## Ni-decorated Σ13 [001](320) symmetrical tilt boundary in fcc copper, on Cu sites, solute coverage 4.34 atoms/nm²
LAK + Landauer transport results
remark: the same calculation in r2SCAN missed its lab check on pure metals' clean boundaries; the solute hardly binds there; the solute's site lies off the boundary plane; may not be converged
solute contribution to the specific grain boundary resistance: 0.073 fΩ m²
resistance–area product (RA): 0.194 fΩ m²
average probability of electron reflection: 18.4 %
Landauer conductance per unit area: 0.9489 ×10¹⁵ S/m²

## iron-doped wurtzite AlN (25% of cation sites), zero pressure, one Al36Fe12N48 SQS
r2SCAN results
remark: an electronic state is unsure
κ_⊥ (static, perpendicular to c, fixed strain): 9.35
c-axis static dielectric constant, strain-clamped: 11.18

## layered hexagonal (held flat) Al0.67Sc0.33N with C on 2.08% of the anion sites and O on 2.08% of the anion sites, zero pressure, one Al32Sc16CN46O SQS
r2SCAN+rVV10 results
remark: not checked against measurements
unit-cell dimension a: 3.425 Å
lattice parameter c: 4.304 Å

## ferroelectric o-phase (Pca21) HfO2 (001) layer between two grounded Mo (110) contacts, 8-cation-layer film, bcc Mo coherently strained to the film, atomically sharp interfaces, monodomain, polarization referenced to cubic fluorite, top interface: −1/2 O and +1/2 N per outermost cation, polarization toward the top interface
RPBE on r2SCAN+rVV10 geometries results
remark: the same calculation in HSE06 missed its lab check
n-type SBH (polarization away from the interface): 1.68 eV
electron barrier height for polarization directed toward the interface: 1.42 eV
Φ_p (P pointing away from the interface): 2.87 eV
φ_Bp at the interface where P points from the film into the electrode: 3.13 eV